DFT results

Within HSE06, interstitial O near the amorphous-SiO$_2$-on-amorphous-InGaZnO$_4$ interface (model 2) (d = 1.1 Å from interface 2 into a-SiO$_2$, first shell: 1 In / 1 O (charge +1), 3 In (charge -2)) (remark: one site in one model; a metastable level; the glass itself may hold the carrier; includes a wider rearrangement of the stack; the defect moves or rebonds away from this site; not converged with the cell's size; this method missed its lab check; includes rebonding) is found to have a vertical defect level above the valence band edge of amorphous InGaZnO$_4$, charge state -1 to -2 of 3.10 eV, a lattice relaxation energy following the vertical -1 → -2 transition of 2.13 eV and a ΔQ between the relaxed geometries of charge states -1 and -2 of 8.9 amu^½ Å.
N_O near the a-Al$_2$O$_3$/a-InGaZnO$_4$ interface (distance to interface 2 = 2.7 Å, in a-InGaZnO$_4$, nearest neighbors 1 × Ga, 2 × In, 1 × Zn) was studied in HSE06 (remark: one site in one model; a metastable level; a nearby site is lower; a lower state of another sort isn't counted; includes a wider rearrangement of the stack; an unsure charge correction; this method missed its lab check; includes rebonding), where its vertical defect level above the valence band edge of amorphous InGaZnO$_4$, charge state +3 to +2 equals 2.88 eV, its lattice relaxation energy following the vertical +3 → +2 transition equals 1.38 eV and its ΔQ between the relaxed geometries of charge states +3 and +2 equals 16.3 amu^½ Å.